First-principles data

## ZnO (space group P63mc) with 1.39% Mo occupancy of the Zn sites (5.9×10²⁰ Mo atoms per cm³), periodic impurity array (q = 0), undoped r2SCAN latt. params., site sym. 3m, w/o SOC
TASK on r²SCAN geometries results
remark: the same calculation in HSE06 missed its lab check
c-axis optical effective mass of the undoped host at the same electron density in the rigid-band approximation: 0.447 m₀
optical effective mass perpendicular to the c axis (undoped host, rigid bands, same electron concentration): 0.467 m₀

## gaseous Sc(SiMe3)Cl2, name: dichloro(trimethylsilyl)scandium
binary-encounter-Bethe (BEB) theory on G0W0 levels//ωB97X-D3(BJ) results
remark: not checked against measurements
total electron-impact ionization cross section at 70 eV: 24.4 Å²
total electron-impact ionization cross section at 100 eV: 23.2 Å²
total electron-impact ionization cross section at 200 eV: 17.8 Å²
total electron-impact ionization cross section at 500 eV: 10.2 Å²
total electron-impact ionization cross section at 1000 eV: 6.10 Å²

## amorphous Al2O3 with a surface fluorine density of 7.2 nm⁻², C atom (bonded to H, 2 C and Pt, and to Al of the surface) of intact adsorbed Pt(MeCp)Me3, at a coverage of 0.90/nm²
HSE06 ΔSCF on r²SCAN+rVV10 geometries results
remark: not checked against measurements; one small patch, and a learned potential made the glass; the surface is metastable, as it has a lower form
core-level C 1s binding-energy shift (relative to C bonded to H, 2 C and Pt in gaseous Pt(MeCp)Me3, 1.43, 1.43 and 2.33 Å from its heavy neighbours): 0.81 eV

## Mo in Im-3m, cleavage through a sheet of In on Mo sites in the (100) plane, 2.52 In per nm² or 1 per 4 primitive cells of the plane, neutral cell, cut between atomic planes 1.58 Å apart
DFT-r2SCAN results
remark: not checked against measurements; r2SCAN probably overstates the clean faces' magnetism
Griffith work of fracture after relaxation (both fracture surfaces together): 5.62 J m⁻²

## a single Zn adatom on bare β-Si3N4(0001)
r²SCAN+rVV10 results
remark: the adatom is metastable, as it's lower once it enters or rearranges the surface; it lies within the top layers, so is no ordinary adatom; relaxed in another spin state, of nearly the same energy; the surface is metastable, as it has a lower form
shortest interatomic distance to N at the equilibrium adsorption site (lowest in energy): 2.01 Å
adsorption height at the most stable site, measured from the clean surface's topmost atom: -0.15 Å
Bader charge in the most favourable adsorption site: 1.10 e
magnitude of the Hirshfeld atomic spin population N↑ − N↓ of the adatom at the minimum-energy site: 0.06 μB

## protonolysis reaction Ga(C2H5)3 + CH3C(O)OH → Ga(CH3C(O)O)(C2H5)2 + C2H6 in the gas phase
transition-state theory with Eckart tunneling on r²SCAN-D4//ωB97X-D3(BJ) results
remark: the same calculation in ωB97M-V missed its lab check on rates; overstated, as the saddle lies below the reactants
log10 k at 100 °C (high-pressure limit, k in cm³ molecule⁻¹ s⁻¹): -9.5
log10 k at 200 °C (high-pressure limit, k in cm³ molecule⁻¹ s⁻¹): -9.9
log10 k at 300 °C (high-pressure limit, k in cm³ molecule⁻¹ s⁻¹): -10.7
log10 k at 400 °C (high-pressure limit, k in cm³ molecule⁻¹ s⁻¹): -11.4

## O_i near the Al2O3/In0.5Ga0.5As(001) interface with As termination, 3.1 Å into the In0.5Ga0.5As from interface 1, the upper As-terminated (001) face of In0.5Ga0.5As against Al2O3, bonded to 1 As + 1 Ga at charge 0, bonded to 1 Al + 1 Ga at charge -2, Fermi level at the VBM of In0.5Ga0.5As, against O2 molecules
HISS results
remark: one site in one model; its depth differs with its charge; not checked against measurements
ΔH_f (q = -2): 0.11 eV

## CH3CHCH2N(CH3)CH3 adsorbed on Al-terminated Ni2Al3(10-11)
rev-vdW-DF2 results
net QTAIM charge on the adsorbate: -0.88 e
work function change upon adsorption at one adsorbate per 1.21 nm²: -0.68 eV
wavenumber of the stiffest harmonic adsorbate mode: 3034 cm^-1

## the aqueous oxidation of the Si-Si bond of SiH2(OH)-SiH2BH3⁻ (a cluster model of boron-doped silicon) by peracetic acid, 3 further explicit waters, etchant at 1 mol/L, an alternative to the lowest path found, multistep oxidation
LC-ωPBE-D3(BJ)/SMD//B3LYP-D4 results
remark: this method missed its lab check
Gibbs energy of activation at 25 °C taken as the largest increase from the reactants or any preceding minimum: 111.6 kJ/mol

## α-AlF3(01-12) with one extra AlF3 formula unit, reaction Al(CH3CN)2* + 3 F* → AlF3(CH3CN)2(g) at the added Al atom (originally bonded to 5 F), surface area of 1.92 nm² per cell
r²SCAN+rVV10 results
remark: not checked against measurements; a state may be metastable
energy change on desorption of the etch product: 4.06 eV

## interfacial N dangling bond backed by three Ga, with H added, in Si3N4/GaN(1-100), in the GaN, 1.1 Å away from interface 2
DFT-r2SCAN results
remark: one site in one model; a lower structure may be missing; not checked against measurements
passivation energy referenced to molecular H2 (negative = exothermic, E_F at mid-gap of GaN): -2.14 eV

## the gas-phase protolysis Rh(CH2CHCHCH2)Cp + CH3SH → Rh(CH2CHCHCH2)(CH3S) + CpH
ωB97M-V//ωB97X-D3(BJ) results
remark: this method missed its lab check on activation energies; the saddle lies below the separated products; part of the path wasn't followed, so the barrier may be higher
ΔH‡(298 K) relative to separated reactants on the singlet surface: 99.9 kJ/mol